Calculated properties

PET-OMat-S+D3(BJ) (machine-learned potential) gives Ga₄Se₃S [Cm, No. 8] (Cm order with 44% unlike pairs) a relative energy vs. the Cm ordering with 39% heteroatomic pairs of -1.233 meV/atom.